Calculated properties

a collision-limit estimate on ωB97M(2)//PBE0-D3(BJ) gives the gas-phase reaction [SiH2]2 → 2 SiH2 (remark: not checked against measurements) a log10 of the upper limit to the high-pressure-limit rate constant (s⁻¹) at 200 °C of -9.7, a log10 of the upper limit to the high-pressure-limit rate constant (s⁻¹) at 300 °C of -5.1 and a log10 of the upper limit to the high-pressure-limit rate constant (s⁻¹) at 400 °C of -1.9.

r²SCAN on r²SCAN+rVV10 geometries gives a Si atom (in Cl5Si2; bonded to 3 Cl and Si) of reacted Si2Cl6 (split into Cl5Si2 (on Cu) and Cl (on Cu)) on bare Cu(111) surface (θ = 1.14 nm⁻²) (remark: other products may be lower) a net Bader charge of the silicon atom in the ground state of 1.88 e, a Bader charge of Si with the core hole (hole charge included) of 1.25 e and a Bader electron gain ΔN of the adsorbate in response to core ionization (overestimates the transferred charge) of 0.72.

rev-vdW-DF2 predicts that *MoO2Cl2 + *SiH3 → *MoO2Cl + *SiH3Cl on Si-terminated Mo3Si(110) (remark: this method puts whole depositions too far uphill) has a ΔE_rxn (species adsorbed separately) of -0.21 eV.

scalar-relativistic CCSD(T) gives the C + Co system (two neutral atoms in free space) (head-on approach along the lowest potential curve found, at the stated c.m. energy) (remark: not checked against measurements) a distance of closest approach at 1000 eV of 0.338 angstrom and a distance of closest approach at 3000 eV of 0.2097 angstrom.

HSE06 on r²SCAN geometries predicts that the intrinsic stacking fault on (111) in C (space group Fd-3m) (under 3% compressive strain along the plane's normal, counting the work against that constant stress) (remark: not checked against measurements) has a planar fault energy of 562 mJ/m².

transition-state theory on optB88-vdW//r²SCAN+rVV10 gives tetrakis(dimethylamido)titanium adsorbed on a full inhibitor layer of (dimethylamino)trimethylsilane (bound by SiMe3(NMe2) + H* → SiC3H9* + C2H7N; 3.4 per nm²), less one molecule per cell, on amorphous TiO2 surface with an OH density of 4.1 nm⁻² (1.46 nm² periodic slab, gas held at 10 Pa) (remark: not checked against measurements; one patch of a glass that a learned potential made; with estimated vibrations) a log10 of the equilibrium site occupancy (fraction of sites) by the intact molecule at 250 °C, neglecting reactions of -5.3.

r²SCAN ΔSCF on HSE06 geometries predicts that a Zr atom (bonded to 6 O at 1.98 to 2.38 Å; 3.7 Å into the amorphous ZrO2 from the SiO2/ZrO2 interface nearest the channel's lower face) in a stack of ZrO2/SiO2/(001) Si heterostructure (remark: atoms' shifts narrowly missed their lab check; one small model of the interface; a final state kept from drawing electrons into an empty level) has a Zr 3d core-level shift with respect to the mean binding energy in the a-ZrO2 interior of -0.22 eV.

HISS predicts that V_O with added N near the a-Al2O3/a-SiO2 interface (0.6 angstroms inside the Al2O3 (amorphous) from interface 1) (remark: one site in one model; not checked against measurements) has a binding energy of N relative to a free N atom (positive if bound), charge state 0 before and after binding of 4.78 eV.

DFT-r2SCAN gives an O atom (bonded to 1 In and 2 Ga; 1.72 Å from the defect) at an O vacancy (charge +2; the missing O was bonded to 1 In and 2 Ga; nearest metals Ga at 1.9 Å, In at 2.5 Å, Ga at 2.7 Å, In at 3.4 Å and Ga at 3.5 Å) in amorphous In-Ga mixed oxide with a molar In-to-Ga ratio of 1:1 (remark: such values missed their lab check; a learned potential made the glass; includes a lasting rearrangement of the glass) a ¹⁷O C_Q of 5.30 MHz and an electric field gradient asymmetry parameter of 0.47.

HISS gives the Ta_i defect in m-hafnium oxide (total spin moment of 0 μB in the +1 charge state and 1 μB in the 0 charge state) (remark: a lower electronic state was found; the host also self-traps holes; such values missed their lab check) a vertical optical emission energy, defect to valence band, charge 0 before capture of 4.43 eV.

LAK gives SrNiGe2 (space group Cmcm) (crystal structure from r2SCAN, cell edges c, a, b in order of increasing length) a resistivity–mean free path product for transport along a, constant-λ approximation of 13.9 ×10⁻¹⁶ Ω m², a (ρ₀λ)_b, constant mean free path of 23.2 ×10⁻¹⁶ Ω m², a ρλ along the c axis at constant λ of 10.1 ×10⁻¹⁶ Ω m² and a constant-mean-free-path ρλ (harmonic mean over the three principal axes) of 14.0 ×10⁻¹⁶ Ω m².

harmonic transition-state theory on r²SCAN+rVV10//rev-vdW-DF2 gives the reaction BC* → B* + C* on Si-terminated PtSi(011) (axes b < a < c) (remark: the same calculation in rev-vdW-DF2 missed its lab check on barriers; the surface itself rearranges; a much lower path may exist) a log10 of the forward rate constant in s⁻¹ at 200 °C of -13.0, a log10 of the forward rate constant in s⁻¹ at 300 °C of -8.4, a log10 of the forward rate constant in s⁻¹ at 400 °C of -5.2 and a log10 of the reverse reaction rate per site in s⁻¹ at unit coverages and 300 °C of 1.8.